{"compound": "rutile NiF2", "space_group": "P42/mnm", "method": "LDA+U", "maximum local spin moment [μ_B]": 1.757, "experimental value": "ordered moment = 2 μB (tetragonal, for Ni, 23 K)"}
{"compound": "orthorhombic Bi2Se3", "space_group": "Pnma", "method": "rVV10", "calculated lowest direct bandgap [eV]": 0.848, "experimental value": "Bi2Se3 (tetradymite, R-3m): band gap = 0.27 eV (298 K)"}